formula & space group & system & theory & DOS within ~0.4 eV of E_F [states/eV per atom] \\
\hline
Sc10In3Te3 & No. 189 & neutral scandium-on-indium antisite defect, 32-atom cell & mBEEF & 0.871 \\